Calculated properties

| Formula | Symmetry | System | Functional | Remark | Work function [eV] |
|---|---|---|---|---|---|
| VO | P4/nmm | (001) surface, 8.9 Å film | mBEEF | doubtful | 3.35 |
| Mg2Pt intermetallic | I4/mcm | (101) slab, 18.9 Å thin film | HSE12s | - | 3.83 |
| HfTaS2Se2 | C2/m | sheet, 4 layers | HSE06+D3(BJ) | doubtful | 5.03 |
| MgZn2-type ScTc2 | - | (10-10) slab, 9.0 Å thin film | HSE06 | - | 3.56 |
| chromium diarsenide (CrAs2) | Cmc2_1 | (010) slab, 11.3 Å thin film | PBEsol | - | 4.86 |
| Pd3NiCu2 intermetallic | P4/mmm | (110) slab, 6.2 Å thin film | rev-vdW-DF2+SOC | - | 5.25 |
| Ti2As | Pnma | (001) surface, 12.2 Å film | PBEsol | - | 4.04 |
| NbPd intermetallic | - | thin (100)-oriented layer, film thickness ~9 Å, plane indexed on the ordered lattice | r2SCAN | - | 4.43 |